When the (100) facet of HPbOBr [Pnma, orthorhombic] (7.3 Å thick layer) is calculated with r2SCAN, the distance between the film's outermost nuclei is 6.204 Å and the shortest distance between two atoms is 0.968 Å.

When the (11-20) facet of Ni2H [R-3m, rhombohedral] (5.1 Å thick layer) is calculated with PBE, the distance between the film's outermost nuclei is 3.849 Å and the shortest distance between two atoms is 1.715 Å.

We ran PBEsol on the (001) facet of orthorhombic BaH2 (7.8 Å thick layer) and found that its distance between the film's outermost nuclei is 5.948 Å and its shortest distance between two atoms is 2.546 Å.

We ran r2SCAN on the (010) facet of cotunnite-type CaH2 (5.4 Å thick layer) and found that its distance between the film's outermost nuclei is 4.411 Å and its shortest distance between two atoms is 2.118 Å.

We ran PBEsol on the (110) facet of Fe2VTi [P4/mmm, tetragonal] (4.1 Å thick layer) and found that its distance between the film's outermost nuclei is 2.194 Å.

We ran PBE on the (10-10) surface of MgS [P63mc] (3.5 Å film) (remark: doubtful) and found that its distance between the film's outermost nuclei is 4.923 Å.

We ran PBE on the (010) facet of CrTiH [Amm2, orthorhombic] (8.0 Å thick layer) (remark: doubtful) and found that its distance between the film's outermost nuclei is 7.182 Å and its shortest distance between two atoms is 1.738 Å.

We ran r2SCAN on the (0001) facet of alpha-quartz BeF2 (10.6 Å thick layer) and found that its distance between the film's outermost nuclei is 9.501 Å.